DFT results

Within LDA, GaAlO3 [R-3] (-1.2% uniaxial strain along [0001]) is found to have an average electron effective mass of 0.32 m0. SnZnO2 [P4mm] was studied in LDA (remark: doubtful), where its average electron effective mass equals 0.33 m0.